According to RPBE//rev-vdW-DF2, the reaction CH3CH(CH3)CH2CH(CH3)CH3* → CH3CH(CH3)CH2C(CH3)CH3* + H* on Ru(10-15) (remark: not checked against measurements) has a reaction energy relative to isolated adsorbed species, without coadsorbate interactions of 0.19 eV.
At the optB88-vdW//rev-vdW-DF2 level, breakdown of MoO(C6H6) already adsorbed on molybdenum (321) into MoO* and C6H6* (remark: this method puts whole depositions too far uphill) shows a reaction energy relative to isolated adsorbed species, without coadsorbate interactions of 0.15 eV.